HSE06-D3(BJ)//r2SCAN+rVV10 with a CCSD(T) cluster correction gives the etch step (*O)3SiF + CF4(g) → (*O)2SiF2 + *OCF3 (CF4 breaking the Si-O back bond) on α-cristobalite SiO2(101) surface with 4.9 single silanols/nm² (1.63 nm² supercell) (remark: r2SCAN+rVV10 missed its lab check on barriers) an Ea (from the adsorbed state) of 3.86 eV, a ΔE‡ measured from the separated reactants of 3.69 eV, a back-reaction barrier of 3.24 eV and an overall forward barrier (maximum energy rise between any two states in reaction order) of 3.86 eV.

r2SCAN+rVV10 gives the reaction Ge-H* + Ru(tmm)(CO)3 → Ge-Ru(CO)3(tmm·H)* (Ru(tmm)(CO)3 = tricarbonyl(trimethylenemethane)ruthenium) on Si0.5Ge0.5(100)-(2×1) with the dangling bond of each dimer atom saturated by one H (1.22 nm² surface unit cell) (remark: this method missed its lab check on barriers; from a constrained structure, not a true saddle; one random arrangement of the alloy) an activation barrier relative to the adsorbed state of 1.31 eV and a transition-state energy referenced to the reactants at infinite separation of 0.89 eV.

RPBE//r2SCAN+rVV10 predicts that the reaction Hthd → C11H19O2* + H* (by C-H scission, with the H going to the surface's N; Hthd = 2,2,6,6-tetramethyl-3,5-heptanedione (enol)) on clean TiN(100) surface (1.78 nm² surface unit cell) (remark: r2SCAN+rVV10 missed its lab check on barriers) has an activation barrier relative to the adsorbed state of 1.75 eV and a transition-state energy referenced to the reactants at infinite separation of 2.29 eV.

r2SCAN+rVV10 gives the reaction OH* + Hthd → thd* + H2O (Hthd = 2,2,6,6-tetramethyl-3,5-heptanedione (enol)) on a-Al2O3 slab with 7.2 surface OH per nm² (2.22 nm² surface unit cell) (remark: this method missed its lab check on barriers; one patch of a glass that a learned potential made; the slab has a lower form) an activation barrier relative to the adsorbed state of 0.50 eV and a transition-state energy referenced to the reactants at infinite separation of -0.97 eV.

HSE06-D3(BJ)//r2SCAN+rVV10 gives the reaction SiH2I2(g) → SiH2I* + I* (dissociative adsorption) at two neighbouring rebonded atoms at a step's foot (bare Si and bare Si) on otherwise H-covered Si(001)-2×1 with rebonded SB steps (4.73 nm² cell) (remark: r2SCAN+rVV10 missed its lab check on barriers) an Ea from the adsorbed state of 0.06 eV, an apparent barrier referenced to separated reactants of -0.85 eV and a reverse barrier height Eb,rev of 2.36 eV.

r2SCAN+rVV10 gives the reaction O-H* + Zr(NMe2)4 → O-Zr(NMe2)3* + HNMe2 (first ligand exchange) on hydroxylated (-111) surface of monoclinic HfO2, bearing 2.3 terminal and 2.3 bridging OH groups per square nanometre (surface cell area 1.31 nm²) (remark: this method missed its lab check on barriers) an Ea from the adsorbed state of 0.04 eV, an apparent barrier referenced to separated reactants of -3.18 eV and an activation energy of the reverse reaction starting from the adsorbed products of 0.35 eV.

RPBE//r2SCAN+rVV10 gives the reaction SiH2Cl* + H* → SiH2* + HCl(g) (elimination from an adsorbed fragment; the group's Cl leaves with the other site's H) at an atom of a step's edge and the lower terrace's nearest (C-SiH2Cl and Si-H) on stepped (0001) surface of 4H-SiC (bilayer step height), all other surface sites capped by H (surface cell area 2.62 nm²) (remark: not checked against measurements; the reference surface relaxed to a lower form) an E_act of 2.34 eV and an activation energy of the reverse reaction starting from the adsorbed products of 1.28 eV.

optB88-vdW//r2SCAN+rVV10 gives the reaction MoCl5 → MoCl4* + Cl* at a full inhibitor layer of trimethoxy(propyl)silane (bound by Si(nPr)(OMe)3 → SiC6H15O3* + ½ H2; 1.9 per nm²) on bare Ru(0001) slab (1.57 nm² surface unit cell) (remark: not checked against measurements; an unconfirmed saddle; its electronic state is in doubt; the inhibitors move aside, over an unknown barrier) an activation barrier relative to the adsorbed state of 0.02 eV.

r2SCAN+rVV10 predicts that the reaction N-H* + N-SiH(NMe2)2* → (N)2SiH(NMe2)* + HNMe2 (later ligand exchange; following N-H* + SiH(NMe2)3 → N-SiH(NMe2)2* + HNMe2; the grafted Si is bonded to one NH of the surface) on β-Si3N4(0001) bearing 6.0 NH2 groups and 6.0 NH groups per nm² (surface cell area 1.50 nm²) (remark: this method missed its lab check on barriers; a lower path may exist; may be largely strain) has an E_act of 2.37 eV, a reverse barrier from an intermediate of 1.32 eV and a max(Ej − Ei) over all states i and later states j of the reaction path, including the desorbed state of 2.37 eV.

HSE06-D3(BJ)//r2SCAN+rVV10 gives the etch step (*Ge)2(*GeCl)GeCl → (*Ge)2GeCl2 + *Ge (Cl moving from its neighbour; once the site has reacted with 1 Cl2) on p(2×2) asymmetric-dimer reconstruction of bare Ge(100) (surface unit cell of 1.28 nm²) (remark: r2SCAN+rVV10 missed its lab check on barriers) an E_act of 1.50 eV.

RPBE//r2SCAN+rVV10 predicts that the reaction MoCl5 → MoCl4* + Cl* on bare W(110) (1.13 nm² cell) (remark: r2SCAN+rVV10 missed its lab check on barriers; a lower, reacted state exists) has an activation barrier relative to the adsorbed state of 0.07 eV.

optB88-vdW//r2SCAN+rVV10 gives the reaction Hf(OtBu)4 → Hf(OtBu)3* + OtBu* (Hf(OtBu)4 = tetrakis(tert-butoxo)hafnium) on a-WO3 with 4.1 OH/nm² (W native oxide model) (1.46 nm² surface unit cell) (remark: r2SCAN+rVV10 missed its lab check on barriers; a higher saddle may lie on the way; one patch of a glass that a learned potential made) an activation barrier relative to the adsorbed state of 0.11 eV and a transition-state energy referenced to the reactants at infinite separation of -1.65 eV.

RPBE//r2SCAN+rVV10 predicts that the etch step *Ti + *OH + HCl(g) + H2O(g) → *Ti-Cl + H2O(g) + H2O(g) (HCl turning OH into H2O, with H2O as the proton's relay) on hydroxylated anatase TiO2(001) carrying 4.7 singly coordinated OH per nm² (surface unit cell of 1.28 nm²) (remark: not checked against measurements; a barrierless path may exist; a higher saddle may lie on the way; the saddle covers only a later part of the step) has a barrier height measured from the initial state of the reaction path of 0.45 eV, an energy of the TS referenced to the separated reactants of -0.03 eV and a largest cumulative energy rise from any state to a later one on the reaction and desorption pathway of 0.52 eV.

RPBE//r2SCAN+rVV10 predicts that the reaction B2H6(g) → BH3* + BH3(g) (dissociative adsorption) at the two atoms of one dimer (bare Ge and bare Ge) on pseudomorphic Si0.75Ge0.25(001)-2×1 on the Si lattice (−1.0% strain), with co-adsorbed H on sites surrounding the reaction site (surface cell area 2.36 nm²) (remark: r2SCAN+rVV10 missed its lab check on barriers; one random arrangement of the alloy; the products lie above the transition state; the saddle covers only part of the step) has an Ea from the adsorbed state of 0.57 eV, an apparent barrier referenced to separated reactants of 0.64 eV and a max(Ej − Ei) over all states i and later states j of the reaction path, including the desorbed state of 0.93 eV.

optB88-vdW//r2SCAN+rVV10 gives the reaction BuPO3H2 → C4H10O3P* + H* (by C-H scission; BuPO3H2 = butylphosphonic acid) on bare Pt(111) slab (1.07 nm² surface unit cell) (remark: r2SCAN+rVV10 missed its lab check on barriers; its electronic state is in doubt) an activation barrier relative to the adsorbed state of 1.07 eV and a transition-state energy referenced to the reactants at infinite separation of -0.34 eV.

RPBE//r2SCAN+rVV10 gives the ligand transfer F* + Hhfac → hfac* + HF, which hands hfac to a top Zr atom (originally bonded to 6 F) on ZrF4(100) in the β phase (surface unit cell of 1.54 nm²) (remark: r2SCAN+rVV10 missed its lab check on barriers) an Ea from the adsorbed state of 0.62 eV, an energy of the TS referenced to the separated reactants of 1.03 eV, an Ea,rev (from the adsorbed products) of 0.29 eV and a largest cumulative energy rise from any state to a later one on the reaction and desorption pathway of 1.03 eV.